Computed values

We ran HSE06 on r2SCAN geometries on an O atom (bonded to 2 In and 1 Ga; 3.00 Å from the defect) at interstitial H (charge -1; as a hydroxyl; nearest metals Ga at 2.4 Å, In at 2.8 Å, In at 3.0 Å, In at 3.1 Å and In at 3.1 Å) in amorphous In-Ga-Zn-O (In:Ga:Zn = 10:1:1) (remark: such values missed their lab check; a learned potential made the glass; metals trap two of the electrons, and in HSE06 such forms are almost never as stable as charge +1; includes a lasting rearrangement of the glass) and found that its quadrupole coupling C_Q of ¹⁷O is 3.76 MHz.

When one aluminum atom on free-standing graphene with a six-atom hole (one ring) whose 6 rim atoms each carry one fluorine atom (adatom at its binding site) is calculated with r2SCAN+rVV10, the Bader charge of Al is 0.95 e, the Hirshfeld moment of Al is 0.09 μB, the net spin moment is 1 μB and the shortest Al-C distance is 2.19 Å.

We ran r2SCAN+rVV10 on ZrO2:Ba (Pca2₁, 3.12% cation-site substitution, 1.56% of O sites vacant for charge balance) (single-domain (111) epitaxial film at 0% in-plane biaxial strain, single Zr31BaO63 SQS, 1 ∥ long axis, 3 ∥ polarization defined relative to the fluorite phase) and found that its clamped-ion piezoelectric constant e33 is 0.61 C/m², its internal-strain part of the piezoelectric constant e33 is -2.26 C/m² and its clamped-ion elastic constant C33 is 408 GPa.

When the gas-phase dissociative electron attachment e⁻ + SiMe2 → SiMe⁻ + CH3 is calculated with PBE0-D3(BJ)//ωB97X-D3(BJ) (remark: not checked against measurements), the thermochemical threshold energy at 0 K is 2.16 eV.

We ran r2SCAN on P-doped 4H-SiC (P6₃mc, 0.781% of C sites substituted, 3.8×10²⁰ cm⁻³) (periodically repeated neutral dopants, k site coordinated by 4 Si, r2SCAN lattice constants of the pristine host, site symmetry 3m, no SOC) (remark: not checked against measurements; another form is close in energy, and other methods may prefer it) and found that its spectral weight kept by the unfolded band (at the Fermi surface) is 70 %, its share of the band on P (at the Fermi surface) is 2.2 % and its share of the band on the replaced atom before doping (at the Fermi surface) is 0.4 %.

When the reaction [C2H5O]* + HfCl4 → Cl* + [C2H5O]HfCl3 at a full inhibitor layer of ethanol (bound by EtOH + OH* → C2H5O* + H2O; 5.6 per nm²), less one molecule per cell, on Cu2O(100) with 5.6 bridging OH per nm² (a model of copper's native oxide) (1.43 nm² cell, gas at 10 Pa) is calculated with transition-state theory on HSE06-D3(BJ)//r2SCAN+rVV10 (remark: not checked against measurements; from a constrained structure, not a true saddle; with estimated vibrations), the Arrhenius activation energy of the reaction from the adsorbed state (250 °C) is 1.01 eV, the log10 of the rate constant of the reaction from the adsorbed state in s⁻¹ (250 °C) is 3.4 and the log10 of the reaction probability per collision (250 °C) is -3.5.

We ran PBE0-D4//rev-vdW-DF2 on solid Ta(NtBu)(NMe2)3 (molecular crystal, space group R-3, 2 formula units per primitive cell, hypothetical packing copied from the Nb analogue, an ordered model of a disordered crystal) (remark: the same calculation in rev-vdW-DF2 missed its lab check on differences between like compounds; melting and decomposition are ignored; this method overstates metal-organics' vapor pressures, on average over tenfold) and found that its log10 of the vapor pressure in Pa (25 °C) is 2.5, its log10 of the vapor pressure in Pa (75 °C) is 4.5, its log10 of the vapor pressure in Pa (125 °C) is 6.0 and its sublimation temperature at a vapor pressure of 1 Torr is 291 K.

When Si substituting for C (Si_C) in tetraboron carbide (B4C) (Cm) (2a site, 6-fold coordinated by B, average neighbour distance 1.74 Å, with elemental reservoirs) is calculated with r2SCAN with HSE06 band edges (remark: not checked against measurements), the formation energy with Fermi level in mid gap is 1.40 eV and the most stable charge with Fermi level in mid gap is 0.00 e.

We ran LDA on scandium-doped wurtzite AlN (20.8% of cation sites) (cell relaxed to zero stress, single Al38Sc10N48 SQS, all units switched together via the layered hexagonal phase) (remark: the same calculation in r2SCAN+rVV10 missed its lab check; real films switch at far lower fields) and found that its intrinsic coercive field from the path's steepest slope (forward) is 15.8 MV/cm and its intrinsic coercive field from the path's steepest slope (backward) is 15.7 MV/cm.

When solid Ti(C5Me5)(C7H15N2)(Me)2 (C7H15N2 has SMILES CCN=C[N-]C(C)(C)C) (molecular crystal, space group P21/c, 4 formula units per primitive cell, hypothetical packing copied from the Zr analogue, an ordered model of a disordered crystal) is calculated with rev-vdW-DF2, the mean Ti-N bond length is 2.185 Å, the mean Ti-C bond length is 2.324 Å, the shortest intermolecular H-H contact is 2.11 Å, the shortest intermolecular C-H contact is 2.89 Å and the shortest intermolecular C-C contact is 3.50 Å.

When an isolated Mn⁰–Sb⁰ atom pair (most stable electronic state found) is calculated with scalar-relativistic r2SCAN, the highest occupied orbital energy (0.7 Å apart) is -4.52 eV, the highest occupied orbital energy (0.8 Å apart) is -4.58 eV, the highest occupied orbital energy (0.9 Å apart) is -5.62 eV, the highest occupied orbital energy (1 Å apart) is -5.39 eV, the highest occupied orbital energy (1.1 Å apart) is -4.82 eV and the highest occupied orbital energy (1.2 Å apart) is -4.78 eV.

We ran PBEsol on zirconium disilicide (ZrSi2) (Cmcm) (remark: not checked against measurements) and found that its Schottky defect formation energy per formula unit (defects far apart) is 3.78 eV, its antisite pair formation energy (defects far apart) is 5.78 eV, its Zr Frenkel pair formation energy (defects far apart) is 7.52 eV and its Si Frenkel pair formation energy (defects far apart) is 4.19 eV.